Calculated properties

When Br interstitial migration in RuAl (ruthenium monoaluminide) (#221) (exposed to HBr and H2 at 1 bar each, extrapolated from infinite dilution, ignoring compound formation) is calculated with RPBE + harmonic transition-state theory on rescaled r2SCAN geometries and vibrations (remark: not checked against measurements; the small cell strains the interstitial, raising its energy; the small cell strains the saddle, raising its energy), the log10 permeability in atoms/(m·s) at 100 °C is -95.7, the log10 permeability in atoms/(m·s) at 400 °C is -45.3 and the log10 permeability in atoms/(m·s) at 800 °C is -21.9. When S interstitial migration in TaSi2 (tantalum disilicide) (#180) (parallel to [001], the direction of highest diffusivity, in 1 bar H2S + 1 bar H2, treated as a dilute solid solution with no compound phases, at equilibrium S replaces one Si and pushes it off its site) is calculated with r2SCAN+rVV10 + harmonic transition-state theory on rescaled r2SCAN geometries and vibrations (remark: not checked against measurements; one saddle of the network is mostly a move of host atoms, with an assumed prefactor; reaching this path from the most stable site may cost more), the log10 permeability in atoms/(m·s) at 100 °C is -61.5, the log10 permeability in atoms/(m·s) at 400 °C is -25.5 and the log10 permeability in atoms/(m·s) at 800 °C is -8.7. We ran RPBE + harmonic transition-state theory on rescaled r2SCAN geometries and vibrations on S interstitial migration in MoSi2 (moly disilicide) (#139) (parallel to the (001) plane, where diffusion is fastest, p(S2) = 1 bar, dilute limit, compound formation neglected) (remark: not checked against measurements) and found that its log10 permeability in atoms/(m·s) at 100 °C is -73.8, its log10 permeability in atoms/(m·s) at 400 °C is -33.2 and its log10 permeability in atoms/(m·s) at 800 °C is -14.4. We ran PBEsol + harmonic transition-state theory on rescaled r2SCAN geometries and vibrations on C interstitial migration in WN (tungsten mononitride) (#221) (C displaces a lattice N atom and takes its site en route, CH4 and H2 partial pressures of 1 bar each, dilute-solution approximation, compound formation neglected) (remark: not checked against measurements; a lower path may have been missed; reaching this path from the most stable site may cost more; beyond the dilute limit, so only a formal value) and found that its log10 permeability in atoms/(m·s) at 800 °C is -2.8. When Cl migration by the interstitial mechanism in Nb4N3 (I4/mmm) (on the way Cl takes a site of N and pushes that atom out, in the fastest direction, along [001], under 1 bar each of HCl and H2, as if the solution stayed dilute and no compound formed) is calculated with r2SCAN+rVV10 + harmonic transition-state theory on rescaled r2SCAN geometries and vibrations (remark: not checked against measurements; the small cell strains the saddle, raising its energy; a lower path may have been missed), the log10 permeability in atoms/(m·s) at 100 °C is -84.0, the log10 permeability in atoms/(m·s) at 400 °C is -38.8 and the log10 permeability in atoms/(m·s) at 800 °C is -17.8. When Ar interstitial migration in AlMo3 (#223) (Ar partial pressure 1 bar, ideal dilute solution model, compounds not considered) is calculated with r2SCAN + harmonic transition-state theory (remark: not checked against measurements), the log10 permeability in atoms/(m·s) at 100 °C is -161.9, the log10 permeability in atoms/(m·s) at 400 °C is -83.1 and the log10 permeability in atoms/(m·s) at 800 °C is -46.5.